Computed values

hybrid DFT (HSE06) gives BaCl2·H2O (Pnma) a calculated band gap of 6.61 eV.